DFT results

According to HSEsol+SOC, BiGaTeO₆(112̄0) (space group P312) (d_slab = 5.2 Å) has an EA of 4.52 eV.
According to HSE, Zr₂Ag₂InSn₃ (space group Fmmm) has a formation energy of -0.27 eV atom⁻¹.
At the optB88-vdW level, Ge substituting for Si (5-fold site) in SrPdSi3 (space group I4mm) (1 in 27) shows a DOS near E_F (about ±0.4 eV) of 0.326 states/eV per atom.
According to optB86b-vdW, Ir substituting for Si in ilmenite-type ZnSiO3 (space group R-3) (1 in 8) has a net spin magnetisation per cell of 0.999 μ_B and a maximum local spin moment of 0.588 μ_B.
According to GGA-PBEsol, B20 RuSi (remark: doubtful: the gap is so narrow that the bands may be inverted) has a harmonic mean of the directional hole effective masses of 1.379 mₑ.
According to r2SCAN+rVV10, neutral interstitial O (Oᵢ) in TlNiGaF₆ (space group P312) (calculated in a cell of 27 atoms) has a net spin magnetisation per cell of 6 μ_B and a maximum local spin moment of 1.753 μ_B.
According to r²SCAN, a Cd atom occupying a Ga lattice site (CdGa) (4-fold site) in La₂Pd₄Ga₃Si (space group C222) (1 out of 9) has a cell parameter a of 6.142 angstrom, a unit-cell parameter b of 6.396 angstrom, a cell length c of 9.937 angstrom, a ⟨d_NN⟩ (dopant site, 4-fold coordination) of 2.649 angstrom and an atomic volume change ΔΩ/Ω_0 of 1.090 %.
According to GGA-PBEsol, a Pb atom occupying a Tl lattice site (PbTl) (12-fold site) in AgTl₃Te₂ (space group P2₁/c) (1 out of 12) has a substitutional energy of 0.54 eV.
At the GGA-PBEsol level, Y₃Se₂(101̄1) (space group R3̄c) (d_slab = 5.7 Å) shows a work function φ of 3.12 eV.
At the HSE12 level, the (10-10) surface of MgSc2Hf (space group R-3m) (5.5 Å film) (remark: doubtful: it includes the strain energy of another functional's geometry) shows a surface formation energy of 1.35 J/m^2.
According to r²SCAN, a P atom occupying a N lattice site (PN) in Mn₆CN₂ (space group P3̄1m) (1 out of 6) has a cell parameter a of 4.993 angstrom, a cell length c of 4.419 angstrom, a ⟨d_NN⟩ (dopant site, 6-fold coordination) of 2.206 angstrom and an atomic volume change ΔΩ/Ω_0 of 5.362 %.
At the GGA-PBEsol level, a Cl atom occupying a Te lattice site (ClTe) in Hf₆FeTe₂ (space group P31m) (1 out of 6) shows a DOS near E_F (about ±0.4 eV) of 0.730 states/eV per atom.